Calculated properties

Formula & Symmetry & Method & Calculated energy band gap [eV] \\
\hline
SnTl2Br6 & I4/m, No. 87 & HSE06 & 2.3 \\
ZnLa2Sr & P4mm, No. 99 & r2SCAN & 0.0 \\
AmFeCaO4 & Cmc21, No. 36 & r2SCAN+U & 0.3 \\
Zr2N2Se & P63/mmc, No. 194 & HSE06 & 1.1 \\